Simulation summary

## gas-phase reaction WOI⁻ → WO⁻ + I
ωB97M-V//ωB97X-D3(BJ) results
remark: not checked against measurements; includes a large, rough spin-orbit shift; a ground state's spin is unsure
dissociation energy at 0 K: 3.96 eV

## ZnF2(110) with one added ZnF2 unit, reaction Zn* + 2 F* + Hacac(g) → ZnF(acac)(g) + HF(g) at the added Zn atom (originally bonded to 5 F), 1.65 nm² cell
r²SCAN+rVV10 results
remark: this method missed its lab check on which materials etch
overall reaction energy per atom removed: 2.02 eV

## Ir(cyclo[C(CH2)CHCHCHCH])(cod)* dissociation on Ir(111) (yielding Ir(cod)* + cyclo[C(CH2)CHCHCHCH]*), cod: 1,5-cyclooctadiene
harmonic transition-state theory on r²SCAN+rVV10//rev-vdW-DF2 results
remark: the same calculation in rev-vdW-DF2 missed its lab check on barriers
log10 of the forward rate constant in s⁻¹ at 200 °C: 8.5
log10 of the forward rate constant in s⁻¹ at 300 °C: 9.4
log10 of the forward rate constant in s⁻¹ at 400 °C: 10.0
log10(k_rev/s⁻¹) at 300 °C, per site at unit coverages: 3.5

## pair of neutral Zn and Sn atoms in vacuum, most stable electronic state found, E = 0 for the dissociated atoms
scalar-relativistic ωB97M-V results
remark: not checked against measurements
two-body interaction energy at 0.3 Å separation: 9244.8 eV
two-body interaction energy at 0.35 Å separation: 6199.3 eV
two-body interaction energy at 0.4 Å separation: 4350.2 eV
two-body interaction energy at 0.45 Å separation: 3111.6 eV
two-body interaction energy at 0.5 Å separation: 2213.1 eV
two-body interaction energy at 0.6 Å separation: 1190.6 eV

## non-crystalline In-Zn oxide of metal composition In:Zn = 1:1, In atom (bonded to 5 O; 2.72 Å from the defect) at interstitial H (charge -1; as a hydroxyl; nearest metals Zn at 2.4 Å, Zn at 2.5 Å, In at 2.5 Å, In at 2.6 Å and In at 2.7 Å)
LAK on r²SCAN geometries results
remark: such values missed their lab check, which had only other elements; a learned potential made the glass; it may ionize in a larger cell; metals trap two of the electrons, and in HSE06 such forms are almost never as stable as charge +1; includes a lasting rearrangement of the glass
quadrupole coupling constant C_Q of ¹¹⁵In: 242 MHz

## first transition state in the aqueous cleavage of the Ge-S bond of Ge(OH)3-SGeH3 (a cluster model of sulfur-passivated germanium) by F⁻, 3 further explicit waters, etchant at 1 mol/L, associative path; at this point: Ge-F forms
ωB97M-V/SMD//B3LYP-D4 results
Wiberg bond index of the Ge–S bond to the leaving group: 0.93
IAO-derived charge of the germanium center: 1.50 e
IAO-derived partial atomic charge on the S being displaced: -0.47 e
Wiberg bond order (WBO) of the forming germanium–fluorine bond: 0.14

## an O vacancy in a stack of orthorhombic Hf0.5Zr0.5O2 between W(001) electrodes, 4.0 Å from the electrode's outer plane at interface 2, in the orthorhombic Hf0.5Zr0.5O2, at a site bonded to 1 Hf + 2 Zr, 7.5×10¹³ per cm²
HSE06 hybrid DFT results
remark: one site in one model; unstable Bader basins
change in the electrode's Bader electron count caused by the defect: -0.01

## the aqueous cleavage of the Ge-O bond of Ge(OH)2F-OGe(OH)3 (a cluster model of GeO2) by water, 3 further explicit waters, in pure water, associative path
ωB97M-V/C-PCM//B3LYP-D4 results
remark: this method missed its lab check
activation free energy at 25 °C (largest rise from the reactants or any earlier minimum): 18.3 kJ mol⁻¹
common logarithm of the transition-state theory (TST) rate per bond per second in pure water at 25 °C: 9.6

## B4C (boron carbide) (space group Cm), interstitial Cr atom
DD-RSH-CAM results
shortest Cr–C separation, defect charge +3: 2.02 Å
shortest Cr–C separation, defect charge +2: 2.04 Å
shortest Cr–B separation, defect charge +1: 2.05 Å
shortest Cr–B separation, defect charge -1: 1.96 Å
shortest Cr–B separation, defect charge -2: 1.91 Å
shortest Cr–B separation, defect charge -3: 1.94 Å

## phosphosilicate glass (PSG) with P:Si = 1:8 (Si32P4O74 model), reaction Si-O + H2O → Si-OH + H-O of one molecule with one Si-O bond, one typical bond, r = 1.62 Å, θ(Si–O–Si) = 137°, nearest neighbors of attacked Si: 4 O, of leaving O: 2 Si
PBE0-D3(BJ) on r²SCAN+rVV10 geometries results
remark: barely checked against measurements; the glass is a bond-switching model; probably about 0.2 eV too low, to judge by coupled cluster on molecules
transition-state energy above the molecule's lowest state beside the bond: 1.89 eV

## AuAl (space group P21/m), native Au interstitial, Al-site Au-Al split-interstitial pair, most stable arrangement found, cell β = 92°
RPBE + dilute-defect thermodynamics with r²SCAN vibrations results
remark: not checked against measurements
log10 of the equilibrium defect site fraction (per lattice site) at 400 °C, on-stoichiometry: -10.6
log10 of the equilibrium defect site fraction (per lattice site) at 400 °C, 0.2 at.% Al excess: -11.8
log10 of the equilibrium defect site fraction (per lattice site) at 400 °C, 0.2 at.% Au excess: -8.6

## adsorbed Mo(CO)4 on Mo(321)
optB88-vdW//rev-vdW-DF2 results
remark: the same calculation in rev-vdW-DF2 missed its lab check
formation energy relative to Mo(s), CH4(g), H2O(g) and H2(g): 2.74 eV

## a-Al2O3 with a surface OH coverage of 7.2 per nm², reaction [C5HF6O2]* + Mo(CO)6 → [C5HF6O2]Mo(CO)5* + CO at a full inhibitor layer of hexafluoroacetylacetone (enol) (bound by Hhfac + OH* → C5HO2F6* + H2O; 2.7 per nm²), less one molecule per cell,, surface cell area 1.11 nm²
r²SCAN+rVV10 results
remark: not checked against measurements; one patch of a glass that a learned potential made; the slab has a lower form
transition-state energy relative to the separated reactants: 1.11 eV
transition-state energy relative to the adsorbed state: 1.72 eV
reaction energy before product desorption, relative to the separated reactants: 1.03 eV
ΔE, separated reactants → separated products: 1.04 eV

## gas-phase reaction SeMe2 + NH3 → SeMe(NH2) + CH4
r²SCAN-D4//PBE0-D3(BJ) results
remark: not checked against measurements
heat of reaction at 298 K (ΔH, negative if exothermic): 27.3 kJ mol⁻¹

## perovskite CaTiO3 with 1 V_Ca + 1 V_O per 8 f.u., lowest-energy config. found, stress = 0, SG P1, pseudocubic a ≤ b ≤ c
PBEsol on r²SCAN+rVV10 geometries results
remark: not checked against measurements; functionals give different space groups
average BEC of O along a: -2.99 e
site-averaged b-axis Born effective charge of oxygen: -2.95 e
avg. O Born effective charge (BEC, cc component): -2.84 e

## a 6-layer stack of InSe in AbbA BccB CaaC AbbA BccB CaaC stacking, sites lettered from the bottom, anions in capitals
DFT-LDA results
remark: not checked against measurements; the LDA lacks long-range dispersion
E_b per interface: 10.18 meV Å⁻²

## SiMe2(NMe2)2 adsorbed on bare W(110), adsorbed without dissociation, 0.88/nm²
r²SCAN+rVV10 results
remark: at best metastable, as a reacted form is lower in r2SCAN+rVV10
shortest N(adsorbate)-W(surface) bond length: 2.38 Å
largest Δr(Si–N) upon adsorption: 0.088 Å
largest Δr(C–N) upon adsorption: 0.046 Å
largest Δr(Si–C) upon adsorption: -0.012 Å

## the reaction CH2C(C)O* → CH2* + CCO* on Ru(10-11)
optB88-vdW//rev-vdW-DF2 results
remark: the same calculation in rev-vdW-DF2 missed its lab check
forward activation barrier from the adsorbed reactant: 0.69 eV

## non-crystalline Ga-Zn oxide of metal composition Ga:Zn = 1:1, 11 O atoms (those within 4 Å of the defect) at an O vacancy holding one H (charge +1; as H on metal; the missing O was bonded to 2 Ga and 2 Zn; nearest metals Zn at 1.6 Å, Zn at 1.9 Å, Ga at 3.1 Å, Zn at 3.1 Å and Ga at 3.2 Å)
r2SCAN meta-GGA results
remark: not checked against measurements; a learned potential made the glass; includes a lasting rearrangement of the glass; without the cell's charged background, about 0.2 eV higher per unit of positive charge
average initial-state O 1s BE shift vs. the same atoms in the defect-free cell: 0.04 eV

## hydroxylated monoclinic HfO2 (-111) facet with 2.3 terminal OH and 2.3 μ-OH groups per nm², N atom (in C6H18HfN3; bonded to 2 C and Hf, and to Hf of the surface; one of 2 alike) of the adsorbed product of the step O-H* + HfCp(NMe2)3 → O-Hf(NMe2)3* + CpH, 0.76 nm⁻² coverage
r²SCAN ΔSCF on r²SCAN+rVV10 geometries results
remark: its lab check passed, but had no case like this; the product may have lower forms
N 1s core-level binding energy (CLBE, from the surface's pre-adsorption vacuum level, aligned to one measured peak): 403.09 eV

## bare (100) face of TiN, reaction Hf(NMe2)4 → C8H23HfN4* + H* (by C-H scission, on the surface's metal atoms; Hf(NMe2)4 = tetrakis(dimethylamido)hafnium) at a full inhibitor layer of 3-hexyne (bound by hexyne → C6H9* + ½ H2; 2.8 per nm²), surface cell area 1.78 nm², p = 10 Pa
transition-state theory on r²SCAN+rVV10 results
remark: not checked against measurements; from a constrained structure, not a true saddle; its electronic state is in doubt; with estimated vibrations
Arrhenius E_a of the reaction from the adsorbed state at 250 °C: 1.54 eV
log10 of the attempt frequency for reaction from the adsorbed state in s⁻¹ at 250 °C: 7.8
log10[k(250 °C)/s⁻¹] for the adsorbed precursor state reacting: -7.0

## 3C-SiC (space group F-43m), Se on C's site, charge +2, no free-carrier scattering, 1e20 defects/cm³
PBEsol (partly with r²SCAN force constants) + T-matrix and Boltzmann transport results
remark: the same calculation in r2SCAN missed its lab check on dopants that give free carriers; the defect's scattering is probably a little low; may not be converged in the phonon mesh
κ_L (300 K, defect IFC perturbation only): 309 W/(m K)

## rutile stannic oxide (space group P42/mnm), Zn at the Sn position complexed with Ta at the Sn position, charge -1, atom: O with 1 Ta at 1.88 Å, 1 Sn at 2.04 Å and 1 Zn at 2.30 Å, 1.9 Å from the defect
r2SCAN meta-GGA results
net Bader charge on O in the ground state: -1.21 e
shift in the QTAIM atomic charge of O from its value in the defect-free crystal: 0.08 e

## a 6-atom Co cluster on Al(111), lowest form found, unreacted with the surface
r²SCAN+rVV10 results
remark: this method missed its lab check; a larger cell may hold a lower, longer shape; rests on an intact structure that is metastable against reacting with the surface; the reference is hcp Co, though this method puts fcc lower
excess energy per atom relative to the bulk metal: 0.94 eV